Simulation summary

Q: What does r2SCAN meta-GGA give for BiMgTaO₆ in P4̄2₁m?
A: The bulk modulus B is 163 GPa.

Q: What does r2SCAN+rVV10 give for CdTe2 in Pa-3?
A: The weighted surface energy of the Wulff shape is 0.38 J/m2, the percentage of total facet area from the dominant form in the equilibrium morphology is 62 %, the flatness of the Wulff construction is 1, the equilibrium crystal shape (ECS) elongation is 1, the sphericity Ψ of the equilibrium particle shape is 0.92 and the formation energy ΔE_f for a 5 nm crystallite is -0.210 eV per atom.

Task: estimate the r2SCAN meta-GGA result for the (0001) surface of Zr16N17 in R-3m.
Answer: adsorption energy of the undissociated H₂O molecule with the r²SCAN meta-GGA -0.34 eV

Task: estimate the r2SCAN meta-GGA result for Ta₃Ru₂P₂ in P4/mmm (remark: the magnetic order is undecided).
Answer: net magnetic moment μ 0.05 Bohr magnetons per atom

Q: What does HSE06 hybrid DFT give for Cd₂TeS in P4̄m2 (elements: metals)?
A: The lowest antisite pair formation energy is 3.44 eV.

Task: estimate the r2SCAN+rVV10 result for Ni₃In in P6₃/mmc.
Answer: max. atomic moment 0.42 μB, μ_0M 0.00 T, Fermi-level spin polarization magnitude 0.00 % and ferromagnetic stabilization energy relative to the lowest competing magnetic order -4.2 meV per magnetic atom

Q: What does r2SCAN+U give for Ca2MnAlO5 in Ima2?
A: The bulk modulus B is 138 GPa.

Q: What does r2SCAN meta-GGA give for the (001) surface of Ni₃CuZn₄ in Pmm2 (no spin)?
A: The surface energy σ is 1.40 J/m2.

Task: estimate the RPBE result for the (001) surface of FeNi₁₅Zn₄ in P1̄ (remark: on (001), C next to Ni, O to Fe and Zn).
Answer: dissociative adsorption barrier of gas-phase CO₂ (RPBE) 0.63 eV, transition-state energy E_TS for dissociative adsorption of CO₂ with the RPBE functional 0.63 eV and RPBE dissociative adsorption energy of CO₂ (adjacent fragments) -0.12 eV

Q: What does r2SCAN+rVV10 give for Ba5La3Sb6 in P21 (remark: the magnetic order is undecided)?
A: The net magnetic moment μ is 0.06 Bohr magnetons per atom.

Task: estimate the r2SCAN meta-GGA result for Na₃CuGa₄Si₈O₂₄ in P2.
Answer: net magnetic moment μ 0.00 Bohr magnetons per atom

Q: What does HSE06 hybrid DFT give for Cd₁₆PdTe₁₆ in R3m?
A: The calculated E_g (with SOC) is 0.89 eV.

Q: What does r2SCAN meta-GGA give for Er₂O₂S in P3̄m1?
A: The density ρ is 8.39 g/cc.
As measured, it has a density of 8.16 g/cm³ (X-ray).

Task: estimate the r2SCAN meta-GGA result for He at an interstitial site (Heᵢ) in CaPdCu₄ in F4̄3m (remark: in a cell of 24 atoms).
Answer: E_bind (single He interstitial) -2.53 eV and relaxation volume of one He interstitial 12.4 Å³

Q: What does r2SCAN+U give for the (111̄) surface of LuWO₄ in P2/c?
A: The ionisation energy is 5.07 eV.

Q: What does HSE06 hybrid DFT give for Ca3CdZnAs2S2 in P2/m?
A: The calculated E_g is 1.67 eV.